With MACE-MPA-0 (machine-learned potential), we obtain for ordered Na0.25Li0.75NbN2 in R-3m (remark: doubtful: the cell and its end members may not have kept one structure) an energy of mixing from NaNbN2 and LiNbN2 in the R-3m structure of 17.45 meV/atom.